Within RPBE//r²SCAN+rVV10, the etch step (*Ge)2GeF2 + H(g) → (*Ge)GeHF2 + *Ge• (H• breaking the Ge-Ge back bond; once the site has reacted with 1 F2) on Ge(111) surface with each topmost Ge atom bonded to one F atom (1.25 nm² supercell) (remark: not checked against measurements; an adsorbed atom starts beneath the surface) is found to have a reaction energy (from the separated reactants to the product) of -1.38 eV and a reaction energy (from the separated reactants to the product, at the best site found) of -1.55 eV.
Within r²SCAN+rVV10 on rev-vdW-DF2 geometries, an ordered monolayer of the carboxylic acid C11H5F17O2 (R-COOH → RCOO* + H*, R = 1H,1H,2H,2H-perfluorodecyl, H* on a surface anion) on bare tetragonal SrTiO3(001), TiO2-ended (remark: not checked against measurements; a small difference, which magnifies errors) is found to have a reaction energy per added molecule (on going from 1.65 to 2.20 per nm², negative if favourable) of -2.0 eV and a reaction energy per added molecule (on going from 2.20 to 3.30 per nm², negative if favourable) of -3.2 eV.
An In atom (with a share of the trapped electrons; neighbours O at 2.25, 2.26, 2.28 and 2.28 Å; nearest metal Ga at 2.93 Å; 4.62 Å from the defect) at interstitial H (charge -1; as a hydroxyl; nearest metals Ga at 2.4 Å, In at 2.7 Å, Ga at 3.0 Å, Ga at 3.3 Å and Ga at 3.4 Å) in amorphous InGaZnO_x (In/Ga/Zn molar ratio 1/4/1) was studied in LAK on r²SCAN geometries (remark: such values missed their lab check, which had only other elements; a learned potential made the glass; metals trap two of the electrons, and in HSE06 such forms are almost never as stable as charge +1; includes a lasting rearrangement of the glass; the sign means little, as η is near 1), where its quadrupole coupling C_Q of ¹¹⁵In equals -184 MHz and its field-gradient asymmetry η equals 0.93.
a missing nitrogen atom with 2 added hydrogen atoms near the GaN(0001)/Al$_{2}$O$_{3}$ interface (Al$_{2}$O$_{3}$/GaN interface 1, gallium-polar (0001) orientation of the GaN, 1.5 Å into the GaN) was studied in HSE06 (remark: one site in one model; the passivant doesn't stay bonded at the defect; the defect moves or rebonds away from this site; its depth differs with its charge), where its net spin moment (charge state +3) equals 0.00 μB.
The ligand transfer F* + Al(C2H5)3 → C2H5* + AlF(C2H5)2, which hands C2H5 to a top In atom (originally bonded to 6 F) on InF$_{3}$(01-12) facet (surface unit cell of 1.17 nm²) was studied in HSE06-D3(BJ)//r²SCAN+rVV10 (remark: r2SCAN+rVV10 missed its lab check on barriers; a lower path may exist; the saddle may be that of another motion), where its activation barrier (from the adsorbed state) equals 0.59 eV, its transition-state energy (relative to the separated reactants) equals -1.70 eV and its reverse barrier (from the adsorbed products) equals 0.55 eV.
Within HSE06 on r²SCAN geometries, an O atom (bonded to 3 In and 1 Ga; 2.78 Å from the defect) at an O vacancy holding two H (charge 0; as two H on metals; the missing O was bonded to 1 In and 2 Ga; nearest metals Ga at 1.9 Å, Ga at 2.0 Å, In at 2.5 Å, In at 3.1 Å and In at 3.3 Å) in non-crystalline In-Ga oxide of metal composition In:Ga = 2:1 (remark: such values missed their lab check; a learned potential made the glass) is found to have a quadrupole coupling C_Q of ¹⁷O of 2.75 MHz.
Cleavage along the (01-12) plane of TaLiO$_{3}$ [R3c] (isostructural with LiNbO$_{3}$, split between atomic planes initially 1.03 Å apart, exposing Li on one face and O on the opposite face) was studied in r2SCAN, where its density of broken bonds equals 28.5 per nm² and its longitudinal elastic stiffness along the plane's normal equals 282 GPa.
Within HSE06 on r²SCAN geometries, an O atom (bonded to 1 In, 1 Ga and 2 Zn; 3.19 Å from the defect) at an O vacancy holding one H (charge -1; as H on metal; the missing O was bonded to 2 Ga and 1 Zn; nearest metals Ga at 1.5 Å, Ga at 1.7 Å, Zn at 2.1 Å, Zn at 3.2 Å and Zn at 3.4 Å) in amorphous InGaZnO_x (In/Ga/Zn molar ratio 1/1/2) (remark: such values missed their lab check; a learned potential made the glass; metals trap two of the electrons, and in HSE06 such forms are almost never as stable as charge +1) is found to have a quadrupole coupling C_Q of ¹⁷O of 2.78 MHz.
Within PBEsol ΔSCF on r²SCAN geometries, a Pt atom (bonded to 1 O at 2.00 Å and 9 Pt at 2.61 to 2.99 Å; bonded to the added O; 2.3 Å into the electrode from the electrode's outer plane) at interstitial O (2.9 Å into the electrode from the electrode's outer plane) in a stack of pair of Pt(111) electrodes separated by amorphous HfO$_{2}$ (remark: atoms' shifts narrowly missed their lab check; one small model of the interface; the stack has a lower, rebuilt form; includes a wider rearrangement of the stack) is found to have a core-level Pt 4f binding-energy shift (relative to the same atom without the defect) of 0.50 eV, an initial-state part of the Pt 4f shift (relative to the same atom without the defect) of 0.43 eV and a final-state (screening) part of the Pt 4f shift (relative to the same atom without the defect) of 0.07 eV.
A niobium-for-hafnium substitution next to the fluorine interstitial (Nb$_\text{Hf}$–F$_\text{i}$) in monoclinic HfO$_{2}$ [P2$_{1}$/c] (minimum-energy configuration at every charge state) was studied in HSE06 (remark: the supercell may bias an open shell's anisotropy; not checked against measurements), where its lowest principal value of the elastic dipole (positive if it expands the crystal) (charge -1, Fermi level at the valence band top) equals -0.6 eV, its middle principal value of the elastic dipole (positive if it expands the crystal) (charge -1, Fermi level at the valence band top) equals 1.5 eV and its highest principal value of the elastic dipole (positive if it expands the crystal) (charge -1, Fermi level at the valence band top) equals 3.3 eV.
Within r2SCAN, Fe on Zn's site in zinc-blende ZnSe [F-43m] (net spin 5 μB at charge +1 and 4 μB at charge 0) (remark: such energies were too low in their lab check) is found to have a vertical emission energy if radiative (electron capture at charge +1) of 1.24 eV, a vertical photoionization energy (electron release from charge 0) of 1.64 eV, a vertical emission energy if radiative (hole capture at charge 0) of 0.23 eV and a vertical photoionization energy (hole release from charge +1) of 0.63 eV.
Within PBEsol at r²SCAN's lattice, a phosphorus-for-nitrogen substitution next to a phosphorus-for-nitrogen substitution (P$_\text{N}$–P$_\text{N}$) in GaN (defect charge +2, Cs point symmetry) is found to have a mean distance from P to 3 Ga neighbours (for the defect's P) of 2.257 Å.
Within PBE0-D3(BJ)/SMD//B3LYP-D4, HF-induced splitting of Al(OH)$_{2}$(H$_{2}$O)-AsH$_{2}$ (AlAs model cluster) at its Al–As bond under aqueous conditions (explicit solvation by 3 further H2O, 1 mol dm⁻³ etchant, mechanism in which the metal first coordinates the new ligand) (remark: this method missed its lab check; includes the metal's uptake of water; the metal may hold too few waters) is found to have a Gibbs energy of the reactant complex relative to the separated reactants (25 °C) of -21.0 kJ/mol, a Gibbs energy of the first transition state relative to the separated reactants (Al-F forms and 2 H transfers, 25 °C) of 14.9 kJ/mol, a Gibbs energy of the first intermediate relative to the separated reactants (with the bond whole and a new group other than water on the metal, 25 °C) of -52.9 kJ/mol, a Gibbs energy of the second transition state relative to the separated reactants (2 H transfers, 25 °C) of -8.9 kJ/mol, a Gibbs energy of the second intermediate relative to the separated reactants (with the bond whole and a new group other than water on the metal, 25 °C) of -55.2 kJ/mol and a Gibbs energy of the third transition state relative to the separated reactants (Al-As breaks, 25 °C) of -52.3 kJ/mol.
Phosphorus interstitial migration in Ta$_{2}$N [P-31m] (kick-out configuration with P in place of N at the energy minimum, taken at the highest saddle for 3D migration, with 6 Ta and 1 N around P and host N away from the lattice positions) was studied in r2SCAN, where its vibrational energy ħω of P in the fixed host (lowest of three modes) equals 59 meV, its vibrational energy ħω of P in the fixed host (middle of three modes) equals 62 meV and its vibrational energy ħω of P in the fixed host (highest of three modes) equals 62 meV.
Within r²SCAN + harmonic transition-state theory, the Si2N• dangling-bond center near the nitrided SiO$_{2}$/Si(110) interface (0.3 Å into the amorphous SiO2 from interface 2, total charge 0, reaction: N-H → bare N + H on a nearby anion) (remark: one path at one site in one model; only H's modes are counted, with one too many at the saddle; no tunnelling; not checked against measurements) is found to have a kinetic isotope effect on the forward rate, hydrogen over deuterium (at 125 °C) of 2.1 and a kinetic isotope effect on the forward rate, hydrogen over deuterium (at 400 °C) of 1.5.
Nb interstitial in a-Ti$_{38}$B$_{25}$N$_{37}$ (initially placed in the largest voids and relaxed, averaged over sites) was studied in RPBE on r²SCAN geometries (remark: not checked against measurements; a learned potential made the glass; the glass settled further at some sites), where its solution energy (against bulk Nb) equals -0.31 eV.
Within rev-vdW-DF2, Zr_Si in Ti$_{5}$Si$_{3}$(0001) (Si/Ti-terminated, site depth 5.1 Å) is found to have a height of Zr above the clean surface's top atoms of -5.06 Å, a displacement of Zr from the lattice site of 0.14 Å, a distance from Zr to the nearest Ti of 2.67 Å, a distance from Zr to the nearest Si of 2.86 Å, a Bader charge of Zr of -0.40 e and a largest displacement of a host atom of 0.21 Å.
Within r2SCAN, Be on Si's site in NiSi [Pnma] (remark: not checked against measurements) is found to have a solution energy (against bulk Be and bulk Si) of 0.41 eV.
Within r2SCAN, an O atom (bonded to 3 Ga; to 3 Ga and 1 Zn without the defect; 2.27 Å from the defect) at an O vacancy (charge +2; the missing O was bonded to 1 Ga and 3 Zn; nearest metals Zn at 2.2 Å, Ga at 2.3 Å, Zn at 2.5 Å, Zn at 2.6 Å and Ga at 3.1 Å) in amorphous InGaZnO_x (In/Ga/Zn molar ratio 1/3/6) (remark: not checked against measurements; a learned potential made the glass; includes a lasting rearrangement of the glass; without the cell's charged background, about 0.2 eV higher per unit of positive charge; with the core hole its sign may differ) is found to have an initial-state O 1s binding-energy shift (relative to its element's mean in the defect-free film) of 0.86 eV and an initial-state O 1s binding-energy shift (relative to the same atom without the defect) of -0.02 eV.
Within rev-vdW-DF2, adsorbed Al(CH$_{3}$)$_{2}$Cl on the Al/Ni-terminated (110) surface of NiAl at a cyclopentadienyl precoverage of 3.7 nm⁻² (1.64 nm² surface supercell) is found to have a longest Al-C bond length within the adsorbate of 1.97 Å and a Al-Cl bond length within the adsorbate of 2.17 Å.
A Hf atom (bonded to 7 O at 2.05 to 2.60 Å and 1 Cl at 2.52 Å; bonded to the added Cl; 0.8 Å into the orthorhombic Hf0.5Zr0.5O2 from the interface) at an O vacancy with added Cl (charge -1; 0.6 Å into the orthorhombic Hf0.5Zr0.5O2 from the interface) in a stack of (100)-oriented orthorhombic Hf$_{0.5}$Zr$_{0.5}$O$_{2}$ on amorphous SiO$_{2}$ was studied in PBEsol ΔSCF on HSE06 geometries (remark: atoms' shifts narrowly missed their lab check; one small model of the interface; the alloy is an ordered stand-in; the frozen core made Hf's shifts 21% too large in test molecules), where its core-level Hf 4f binding-energy shift (relative to the same atom without the defect) equals -0.35 eV, its initial-state part of the Hf 4f shift (relative to the same atom without the defect) equals 0.31 eV and its final-state (screening) part of the Hf 4f shift (relative to the same atom without the defect) equals -0.66 eV.
the reaction CH3OH* → CH3* + OH* on Rh(111) precovered with 1.9 (MeCp) per nm² (1.57 nm² surface supercell) was studied in harmonic transition-state theory on optB88-vdW//rev-vdW-DF2 (remark: the same calculation in rev-vdW-DF2 missed its lab check on clean surfaces' barriers), where its log10 of the forward rate constant in s⁻¹ (200 °C) equals -8.3, its log10 of the forward rate constant in s⁻¹ (300 °C) equals -4.8, its log10 of the forward rate constant in s⁻¹ (400 °C) equals -2.3, its log10 of the backward rate constant in s⁻¹ (300 °C, per site at unit coverages) equals -6.2 and its log10 of the reaction probability per collision from the gas (300 °C, if the layer doesn't block it) equals -14.8.
Within ωB97M-V/C-PCM//B3LYP-D4, the cleavage of the Si–O bond by aqueous F⁻ in the SiF$_{3}$-OSi(OH)$_{3}$ cluster model of SiO$_{2}$ (cluster-continuum, 1 added explicit waters, etchant at 1 M, addition–elimination via an adduct) (remark: this method missed its lab check; with so few waters the barrier may be far off) is found to have a Gibbs energy barrier at 25 °C (largest rise from the reactants or any minimum reached first) of 70.4 kJ/mol and a log10 of the Eyring rate per bond in s⁻¹ (25 °C, 1 mol/L of etchant) of 0.5.
gaseous S(OEt)2 (name: diethoxosulfur) was studied in binary-encounter-Bethe (BEB) theory on Hartree-Fock orbitals with an ωB97M-V threshold (remark: not checked against measurements), where its electron energy at the peak of the ionization cross section equals 80 eV.
Within r²SCAN+rVV10, the reaction Si-O + HCl → Si-Cl + H-O of one molecule with one Si-O bond in amorphous SiO$_{2}$ structure of typical density obtained via bond-switching moves (one bond selected for low E$_{TS}$, r = 1.64 Å, CN(attacked Si) = 4 O, CN(leaving O) = 2 Si, θ(Si–O–Si) = 113°) (remark: this method missed its lab check on reaction energies; the glass is a bond-switching model) is found to have a free energy of reaction (each gas at 1 bar, 25 °C) of 0.91 eV, a free energy of reaction (each gas at 1 bar, 400 °C) of 1.47 eV and a free energy of reaction (each gas at 1 bar, 900 °C) of 2.17 eV.
wurtzite Zn0.67Mg0.33O with Ga on 4.17% of the cation sites and compensating vacancies on 2.08% of the cation sites (stress-free, one quasi-random Zn29Mg16Ga2O48 cell, single domain) was studied in LDA (remark: not checked against measurements), where its piezoelectric constant e33 equals 1.51 C/m², its piezoelectric constant e31 equals -0.66 C/m², its piezoelectric constant e15 equals -0.48 C/m² and its piezoelectric constant e31,f of a clamped film equals -1.52 C/m².
Within HSE06, In replacing Si near the interface of Si$_{3}$N$_{4}$ on Si(001) (Si side of interface 1, d = 3.9 Å) (remark: one site in one model; this method missed its lab check) is found to have a transition level above valence band of Si (+1/-1) of 0.30 eV.
Within r²SCAN+rVV10, Pd cluster with 3 atoms on Ir(111) (lowest-energy geometry found, no chemical reaction with the support) (remark: this method missed its lab check; this method wrongly makes the bulk metal magnetic) is found to have an energy per atom relative to the bulk metal of 0.25 eV.
An aluminum-for-silicon substitution next to a boron-for-silicon substitution (Al$_\text{Si}$–B$_\text{Si}$) in sinoite (Si$_{2}$N$_{2}$O) (charge +1, spin 3/2, about C1 symmetry, nucleus: N with 1 B at 1.59 Å, 1 Si at 1.78 Å and 1 Al at 1.89 Å, with the most spin) was studied in HSE06, where its principal ¹⁴N hyperfine value (smallest in size) equals -3.14 MHz, its principal ¹⁴N hyperfine value (middle in size) equals -3.67 MHz, its principal ¹⁴N hyperfine value (largest in size) equals 35.5 MHz and its core-polarization part of the isotropic ¹⁴N hyperfine coupling equals -13.0 MHz.
the oxygen vacancy (V_O) close to the interface of ZnO(11-20) with amorphous Al$_{2}$O$_{3}$ (0.8 Å from interface 2 in a-Al$_{2}$O$_{3}$, coordinated by 2 Al and 1 Zn) was studied in TASK (remark: one site in one model; includes a wider rearrangement of the stack; not converged with the cell's size; a lower structure may be missing; the same calculation in HSE06 missed its lab check), where its effective correlation energy U (charge +1) equals -1.12 eV.
An H atom (neighbours Zn at 1.65 Å (which has 3 O), In at 2.08 Å (4 O); nearest O at 2.65 and 2.88 Å) at an O vacancy holding one H (charge -1; as H on metal; the missing O was bonded to 2 In and 1 Zn; nearest metals In at 1.5 Å, In at 1.8 Å, Zn at 2.1 Å, Ga at 3.3 Å and Zn at 3.5 Å) in a-InGaZnO$_{4}$ at a low density of 5.24 g/cm³ was studied in LAK on r²SCAN geometries (remark: such values missed their lab check, which had only other elements; a learned potential made the glass; it may ionize in a larger cell; metals trap two of the electrons, and in HSE06 such forms are almost never as stable as charge +1), where its quadrupole coupling C_Q of ²H equals 0.050 MHz and its field-gradient asymmetry η equals 0.32.
Within LAK on r²SCAN geometries, an O atom (bonded to 3 In and 1 Zn; 3.88 Å from the defect) at an O vacancy holding two H (charge 0; as two H on metals; the missing O was bonded to 2 In and 1 Zn; nearest metals Zn at 1.9 Å, In at 2.2 Å, In at 2.4 Å, Zn at 3.2 Å and In at 3.4 Å) in non-crystalline In-Zn oxide of metal composition In:Zn = 5:1 (remark: such values missed their lab check; a learned potential made the glass; the structure isn't a minimum in HSE06) is found to have a quadrupole coupling C_Q of ¹⁷O of 1.56 MHz.